O-doped AlSb (F-43m, 2.7×10²⁰ cm⁻³, 1.56% of Sb sites substituted) (q = 0 dopants in a periodic supercell, undoped-host r2SCAN+rVV10 lattice parameters, 3m site symmetry, scalar-relativistic) was studied in DFT (r2SCAN) (remark: not checked against measurements), where its proportion of the CBM wavefunction residing on O equals 0.2 % and its CB edge exchange splitting (minority spin minus majority spin) equals 0.012 eV.